Simulation summary

At the r²SCAN level, Rh4SiAs3 (Pm, no. 6) shows a Bader partial charge averaged over Rh sites of -0.27 e, a Bader partial charge averaged over Si sites of 0.83 e and a Bader partial charge averaged over As sites of 0.09 e.

At the r2SCAN+rVV10 level, Fr6BaCl8 (Fm-3m, no. 225) shows a Bader partial charge averaged over Fr sites of 0.87 e, a Bader partial charge averaged over Ba sites of 1.59 e and a Bader partial charge averaged over Cl sites of -0.85 e.

At the r²SCAN level, K3Pb2PaO6 (P-3m1, no. 164) shows a Bader partial charge averaged over K sites of 0.84 e, a Bader partial charge averaged over Pb sites of 1.12 e, a Bader partial charge averaged over Pa sites of 2.93 e and a Bader partial charge averaged over O sites of -1.28 e.

According to r²SCAN, CaAg2Au4Al (R-3m, no. 166) has a Bader partial charge averaged over Ca sites of 1.42 e, a Bader partial charge averaged over Ag sites of 0.06 e, a Bader partial charge averaged over Au sites of -0.84 e and a Bader partial charge averaged over Al sites of 1.82 e.

At the r²SCAN level, Ag6SeSCl2 (P1, no. 1) shows a Bader partial charge averaged over Ag sites of 0.42 e, a Bader partial charge averaged over Se sites of -0.55 e, a Bader partial charge averaged over S sites of -0.70 e and a Bader partial charge averaged over Cl sites of -0.62 e.

At the r²SCAN level, HfTiNb (C2/m, no. 12) shows a Bader partial charge averaged over Hf sites of 0.32 e, a Bader partial charge averaged over Ti sites of 0.42 e and a Bader partial charge averaged over Nb sites of -0.73 e.

According to r2SCAN+rVV10, Sb4Te2Se (R-3m, no. 166) has a Bader partial charge averaged over Sb sites of 0.37 e, a Bader partial charge averaged over Te sites of -0.36 e and a Bader partial charge averaged over Se sites of -0.74 e.

At the r²SCAN level, Sc4TiIn3 (I4/mmm, no. 139) shows a Bader partial charge averaged over Sc sites of 1.29 e, a Bader partial charge averaged over Ti sites of -0.21 e and a Bader partial charge averaged over In sites of -1.65 e.